First-principles data

Ni₄HfAs₂ (No. 136), relaxed using the r2SCAN functional; HSE06 + Boltzmann transport with a constant mean free path (remark: not checked against measurements); orbital MR (B ⊥ I, Bλ = 100 T nm, three-axis average) 1.7 %; orbital MR (B ⊥ I, Bλ = 1000 T nm, three-axis average) 36 %; longitudinal orbital MR ratio [ρ(B) − ρ(0)]/ρ(0) at Bℓ = 100 T nm, three-axis mean 0.64 %; longitudinal orbital MR ratio [ρ(B) − ρ(0)]/ρ(0) at Bℓ = 1000 T nm, three-axis mean 11 %
antipolar orthorhombic (Pbca) HfO₂ doped with 6.25 cat.% Mg, charge-compensated by oxygen vacancies on 3.12% of the O sites, zero external stress, random alloy modelled by one Hf₃₀Mg₂O₆₂ SQS; r2SCAN+rVV10; volume per cation 32.81 Å3
reaction Ru(Cp)* → Ru* + (Cp)* on Ru(10-11); rev-vdW-DF2 (remark: the saddle has no imaginary mode on a rigid slab; the barrier may be too low, as DFT didn't follow the whole path; DFT didn't follow the whole path); Ru-C bond length in the transition state (breaking bond) 2.92 Å; q_ads(TS), net Bader charge -0.44 e; change in forward activation energy on including zero-point energy -0.08 eV
LuNi2Ge2 (I4/mmm); LAK (remark: not checked against measurements); total Fermi surface area, summed over both spins 28.6 Å⁻²; average Fermi velocity 5.50 ×10⁵ m/s; electronic density of states at the Fermi energy, N(EF) 0.607 states/(eV atom)